First-principles data

[DFT-HSE06] CuHfGe2 (#129): density of states within about 0.4 eV of the Fermi level = 0.305 states/eV per atom
[optB86b-vdW] Hf5Si3 (#193): density of states within about 0.4 eV of the Fermi level = 0.494 states/eV per atom
[PBEsol+D3(BJ)-ATM+SOC] MoUC2 (#62): density of states within about 0.4 eV of the Fermi level = 0.986 states/eV per atom
[DFT-PBEsol] Tl3Lu5 (#193): density of states within about 0.4 eV of the Fermi level = 0.971 states/eV per atom
[DFT-r2SCAN] Cu3Au-type Pt3Ti, substitutional rhodium on the platinum site, 1 in 24: density of states within about 0.4 eV of the Fermi level = 0.549 states/eV per atom
[DFT-HSE06] VW2GeSi5 (I4mm), Ta substituting for V, 1 in 4: density of states within about 0.4 eV of the Fermi level = 0.186 states/eV per atom
[HSE12s] Mg2Sc2Pt3 (R-3m): density of states within about 0.4 eV of the Fermi level = 0.421 states/eV per atom
[DFT-HSE06] MoNb2Zr3N6 (#187), substitutional vanadium on the niobium site, 1 in 8: density of states within about 0.4 eV of the Fermi level = 0.339 states/eV per atom
[DFT-r2SCAN] SnSr2BaN (#10): density of states within about 0.4 eV of the Fermi level = 0.849 states/eV per atom
[DFT-r2SCAN] ZnPt2Si2 (#12), substitutional germanium on the silicon site, 8.33% Ge: density of states within about 0.4 eV of the Fermi level = 0.258 states/eV per atom
[BEEF-vdW] Co2Ni3Cu (P-3m1): density of states within about 0.4 eV of the Fermi level = 1.206 states/eV per atom, spin polarisation near the Fermi level = -68.07 %, largest spin moment on one atom = 1.714 μB
[DFT-HSE06] CuAu2Pd5 (#139): density of states within about 0.4 eV of the Fermi level = 0.567 states/eV per atom